DFT results

crystal & case & method & remark & enthalpy relative to the separated reactants at 298 K [kJ mol⁻¹] \\
\hline
product complex for the gas-phase protonolysis reaction Ir(CH2CHCH2)(CO)3 + HI → IrI(CO)3 + CH3CHCH2 & spin multiplicity 1 & PBE0-D3(BJ)//ωB97X-D3(BJ) & not checked against measurements & -131.1 \\